formula  system  theory  minimum C-Rh distance [angstrom]  Q_Bader of solute C [e]  expansion normal to the boundary relative to the clean boundary [angstrom]
C at the Σ11 (113)[1-10] symmetric tilt grain boundary in fcc Rh  interstitial segregant, 2.78 atoms/nm² of boundary  r2SCAN  2.06  -0.59  0.12